Calculated properties

Within MACE-MPA-0 (machine-learned potential), Ni2MgGe [Fm-3m] is found to have a wavenumber of the lowest-lying optical phonon at the Brillouin zone centre (negative if imaginary) of 127.5 cm⁻¹.
Within PET-OMAD-S (machine-learned potential), cubic ZnPdAl<sub>2</sub> [Fm-3m] is found to have a wavenumber of the lowest-lying optical phonon at the Brillouin zone centre (negative if imaginary) of 65.29 cm⁻¹.
Within PET-OMat-S (machine-learned potential), trigonal InGaAlN<sub>3</sub> [P3m1] is found to have a wavenumber of the lowest-lying optical phonon at the Brillouin zone centre (negative if imaginary) of 58.40 cm⁻¹.
cubic ordered Cu<sub>2</sub>Sn<sub>0.5</sub>Si<sub>0.5</sub>O<sub>4</sub> [F-43m] was studied in SevenNet-l3i5 (machine-learned potential), where its wavenumber of the lowest-lying optical phonon at the Brillouin zone centre (negative if imaginary) equals -89.13 cm⁻¹.
AgIn2 [Fm-3m] was studied in DFT (PBEsol), where its wavenumber of the lowest-lying optical phonon at the Brillouin zone centre (negative if imaginary) equals 106.4 cm⁻¹.
Within DFT (PBE), Be2Cd2SeTe3 [R3m] is found to have a wavenumber of the lowest-lying optical phonon at the Brillouin zone centre (negative if imaginary) of 29.62 cm⁻¹.
Within PET-OMAD-S (machine-learned potential), Ti7TaSiC3 [Cm] is found to have a wavenumber of the lowest-lying optical phonon at the Brillouin zone centre (negative if imaginary) of 58.15 cm⁻¹.
tetragonal ordered K<sub>0.5</sub>Rb<sub>0.5</sub>H [P4/mmm] was studied in DFT (PBEsol), where its wavenumber of the lowest-lying optical phonon at the Brillouin zone centre (negative if imaginary) equals 42.45 cm⁻¹, its mean high-frequency relative permittivity equals 3.353, its direction-averaged n(0) equals 1.831 and its n<sub>e</sub> − n<sub>o</sub> equals -0.003.
Within DFT (PBE), HfZrO4 [P-4m2] is found to have a wavenumber of the lowest-lying optical phonon at the Brillouin zone centre (negative if imaginary) of 54.28 cm⁻¹ and a mean high-frequency relative permittivity of 5.256.
ScYAlN3 [P3m1] was studied in DFT (PBE), where its wavenumber of the lowest-lying optical phonon at the Brillouin zone centre (negative if imaginary) equals 139.4 cm⁻¹, its mean high-frequency relative permittivity equals 9.348 and its direction-averaged n(0) equals 3.058.
Within DFT (PBE), 1T-platinum ditelluride (biaxial ε<sub>∥</sub> = -1%, (10-10) plane) is found to have a wavenumber of the lowest-lying optical phonon at the Brillouin zone centre (negative if imaginary) of 99.23 cm⁻¹.
Within PET-OMAD-S (machine-learned potential), cubic NaLiSiH<sub>6</sub> [F-43m] (+1% uniaxial deformation along [111], cell otherwise fixed) is found to have a wavenumber of the lowest-lying optical phonon at the Brillouin zone centre (negative if imaginary) of -149.5 cm⁻¹.
Within DFT (PBEsol), tetragonal HgPbTe<sub>2</sub> [P4/mmm] is found to have a wavenumber of the lowest-lying optical phonon at the Brillouin zone centre (negative if imaginary) of 15.30 cm⁻¹.
Within DFT (LDA), trigonal ordered Hg<sub>0.5</sub>Zn<sub>0.5</sub>S [P3m1] (biaxial ε<sub>∥</sub> = -1.2%, (0001) plane) is found to have a wavenumber of the lowest-lying optical phonon at the Brillouin zone centre (negative if imaginary) of 32.14 cm⁻¹.
Within MACE-MPA-0+D3(BJ) (machine-learned potential), tetragonal ordered Mg<sub>0.75</sub>Zn<sub>0.25</sub>O [P4/mmm] (pressure: 5 GPa) is found to have a wavenumber of the lowest-lying optical phonon at the Brillouin zone centre (negative if imaginary) of 140.1 cm⁻¹.
Within MACE-MPA-0 (machine-learned potential), Sc2AlN3 [P-3m1] is found to have a wavenumber of the lowest-lying optical phonon at the Brillouin zone centre (negative if imaginary) of 180.1 cm⁻¹.
Within MACE-MPA-0 (machine-learned potential), SnGe3Si2N8 [Pm] is found to have a wavenumber of the lowest-lying optical phonon at the Brillouin zone centre (negative if imaginary) of 82.57 cm⁻¹.
tetragonal RhRuAl<sub>2</sub> [P4/mmm] was studied in PET-OMat-S (machine-learned potential), where its wavenumber of the lowest-lying optical phonon at the Brillouin zone centre (negative if imaginary) equals 148.3 cm⁻¹.
Within PBE+D3(BJ), trigonal Zn<sub>2</sub>NBr [P3m1] is found to have a wavenumber of the lowest-lying optical phonon at the Brillouin zone centre (negative if imaginary) of 66.39 cm⁻¹.
D019 yttrium trialuminide [P6<sub>3</sub>/mmc] (biaxial ε<sub>∥</sub> = -2.4%, (0001) plane) was studied in DFT (r2SCAN), where its wavenumber of the lowest-lying optical phonon at the Brillouin zone centre (negative if imaginary) equals 141.3 cm⁻¹.
InGa7Te3Se5 [P3m1] was studied in PBE+D3(BJ), where its wavenumber of the lowest-lying optical phonon at the Brillouin zone centre (negative if imaginary) equals 12.26 cm⁻¹.
orthorhombic gallium niobate (GaNbO<sub>4</sub>) [Cmmm] (ε<sub>biax</sub> = +1.5% in the (001) plane, all other strains zero) was studied in DFT (PBE), where its wavenumber of the lowest-lying optical phonon at the Brillouin zone centre (negative if imaginary) equals -76.04 cm⁻¹ and its mean high-frequency relative permittivity equals 5.696.
Within DFT (PBEsol), a sheet of ScSbI6 is found to have a wavenumber of the lowest-lying optical phonon at the Brillouin zone centre (negative if imaginary) of 31.60 cm⁻¹.
trigonal WMo<sub>2</sub> [P-3m1] was studied in optB88-vdW, where its wavenumber of the lowest-lying optical phonon at the Brillouin zone centre (negative if imaginary) equals 170.8 cm⁻¹.
Within EAM (force field), tetragonal Ag<sub>2</sub>CoAl [P4/mmm] (pressure: 6 GPa) is found to have a wavenumber of the lowest-lying optical phonon at the Brillouin zone centre (negative if imaginary) of 121.4 cm⁻¹.
CuPt-ordered GaP<sub>0.5</sub>As<sub>0.5</sub> was studied in PW91, where its wavenumber of the lowest-lying optical phonon at the Brillouin zone centre (negative if imaginary) equals 68.20 cm⁻¹.
Within rigid-ion Morse (force field), monoclinic ordered Zr<sub>0.5</sub>Ti<sub>0.5</sub>O<sub>2</sub> [C2/m] is found to have a wavenumber of the lowest-lying optical phonon at the Brillouin zone centre (negative if imaginary) of 113.7 cm⁻¹.
Sn2SiGeO8 [Cmmm] was studied in DFT (PBEsol), where its wavenumber of the lowest-lying optical phonon at the Brillouin zone centre (negative if imaginary) equals 119.6 cm⁻¹.
orthorhombic YScBN<sub>3</sub> [Imm2] was studied in PET-OMat-S (machine-learned potential), where its wavenumber of the lowest-lying optical phonon at the Brillouin zone centre (negative if imaginary) equals -745.4 cm⁻¹.
Within PET-OMat-S (machine-learned potential), CeCo3Ag2 [P6/mmm] is found to have a wavenumber of the lowest-lying optical phonon at the Brillouin zone centre (negative if imaginary) of -49.27 cm⁻¹.
anti-Ruddlesden-Popper Sr<sub>4</sub>Sb<sub>2</sub>O [I4/mmm] (keeping the Sr<sub>4</sub>Bi<sub>2</sub>O lattice) was studied in DFT (PBEsol), where its wavenumber of the lowest-lying optical phonon at the Brillouin zone centre (negative if imaginary) equals -62.45 cm⁻¹.
Within PET-OMat-S (machine-learned potential), rhombohedral ordered AgBr<sub>0.5</sub>I<sub>0.5</sub> [R3m] is found to have a wavenumber of the lowest-lying optical phonon at the Brillouin zone centre (negative if imaginary) of 18.69 cm⁻¹.